compound	space group	system	theory	remark	result
InGaS3	Cmc21	+1% uniaxial strain along [001]	rev-vdW-DF2	-	conduction-band effective mass 0.18 m0
cesium hexafluorohafnate	Fm-3m, cubic	-	LAK	doubtful: it includes the strain energy of another functional's geometry	formation enthalpy -3.80 eV atom⁻¹
Ba3Ga3O14SbSi2	P321, trigonal	-	WC	doubtful: it includes the strain energy of another functional's geometry	formation enthalpy -2.46 eV atom⁻¹
OSSb	I4/mmm, tetragonal	-	TM	-	average volume per atom 17.0 Å^3/atom
C3Te2	Cmce, orthorhombic	-	HSE06+D3(BJ)	-	calculated direct gap Eg,dir 0.906 eV
Be4Mg3STe6	R3m, rhombohedral	-	DFT-PBEsol	-	average volume per atom 25.1 Å^3/atom
CoSbTa5V	Pmm2, orthorhombic	-	PBEsol+SOC	-	calculated VBM–CBM gap 0.00 eV
Cl6CrRbV	P-31c, trigonal	+1.5% biaxial strain in the (0001) plane, other dimensions held	r2SCANh	-	total magnetic moment per atom 0.67 μB/atom
C14H10N2	P21/c, monoclinic	-	r2SCAN+D3(BJ)-ATM	-	formation enthalpy -0.05 eV atom⁻¹
AsCd4ISe2	C2, monoclinic	-	B1WC	doubtful: it includes the strain energy of another functional's geometry	energy relative to the I-42m ordering -3.105 meV per atom
carbon tetrafluoride	Cmc21, orthorhombic	at 1 GPa	HSE06+D3	-	distance from carbon to the furthest atom in its first coordination sphere 1.326 Å; dilatation ΔV/V -10.31 %
AuPSe2	Pm, monoclinic	-	vdW-DF3-opt2	-	density of states within about 0.2 eV of the Fermi energy 0.129 states/eV per atom